MoTeSe (space group Pnnm) by r2SCAN+rVV10 -> formation energy -0.52 eV per atom
Ra3MgAu5 (space group Pmmn) by r2SCAN -> formation energy -0.70 eV per atom
Eu2Pd6Si(20-25) (space group R-3m) by r2SCAN -> surface energy 1.36 J/m²
CaSn2O4 (space group Imma) by HSE06 -> calculated least direct gap 2.70 eV
PaOI3(10-1) (space group C2/m) by r2SCAN+rVV10 -> surface energy 0.13 J/m²
NaAlSi2As4 (space group I-4) by HSE06 -> calculated band gap 1.36 eV
Li8Ag32IF39(101) (space group P4) by r2SCAN -> surface energy 0.42 J/m²
Ni7Pt4Te(001) (space group Immm) by r2SCAN -> work function 3.92 eV